orthorhombic Ti$_5$WRu$_6$ (Immm, #71)
functional: HISS
density of states within about 0.4 eV of the Fermi level: 0.304 states/eV per atom

tetragonal CdHg$_4$S$_5$ (I$\bar{4}$, #82)
functional: r2SCAN+D3(BJ)
remark: doubtful: it includes the strain energy of another functional's geometry
formation energy: -0.3 eV per atom

MoPtPd (Imm2)
functional: PET-OMAD-S (machine-learned potential)
volume: 15 Å³ per atom

trigonal Pt$_5$Se$_8$Te$_2$ (P$\bar{3}$m1, #164), neutral interstitial Pt, pure-element reservoirs, 45-atom supercell
functional: rVV10
formation energy: 1.3 eV

monoclinic Ga$_8$P$_2$As$_5$Sb (Pm, #6), Zn incorporated on the Ga sublattice (site 5 of 8), substituted fraction x = 1/16
functional: PET-MAD-S 1.6 (machine-learned potential)
substitution energy: 0.4 eV

hexagonal YGaO$_3$ (P6$_3$cm, #185), Pb incorporated on the Ga sublattice, substituted fraction x = 1/6
functional: DSH
calculated widest gap near the Fermi level: 2.105 eV
calculated gap between filled and empty levels: 0.000 eV

orthorhombic Mn$_7$As$_2$P$_2$ (Amm2, #38)
functional: PET-OMat-S (machine-learned potential)
volume: 13 Å³ per atom

monoclinic Fe$_4$CoPt$_3$ (C2/m, #12), Cu incorporated on the Pt sublattice (next to 4 Co and 8 Fe), substituted fraction x = 1/12
functional: BEEF-vdW
density of states within about 0.4 eV of the Fermi level: 0.848 states/eV per atom
spin polarisation near the Fermi level: -54.98 %
net spin moment of the cell: 55.62 μB
largest spin moment on one atom: 2.892 μB

PbF$_3$, (001) surface slab, film thickness ~9 Å
functional: HISS
electron affinity: 5.5 eV

orthorhombic Ge$_2$Si (C222$_1$, #20), neutral Ge vacancy defect (site 1 of 3), 24-atom simulation cell, Ge-rich chemical potentials
functional: r2SCAN
formation energy: 2.9 eV

YMnGe, (001) film, about 14 Å thick (on the ordered crystal's own axes), with Ga for the outermost Y
functional: HISS
calculated band gap: 0.0 eV

monoclinic SrVO$_3$ (P2$_1$/m, #11)
functional: LDA
magnetic moment: 0.2 μB per atom